DFT results

With optB88-vdW//rev-vdW-DF2, we obtain for cleavage of SiH2CH2CHCH2* into CH2CHCH2* and SiH2* on MnP-type RhSi(011) terminated by Si (axis convention b < a < c) (remark: the same calculation in rev-vdW-DF2 missed its lab check; no saddle, as the path falls straight to the products) a ΔE_max of the proposed path vs. adsorbed reactant of 0.33 eV.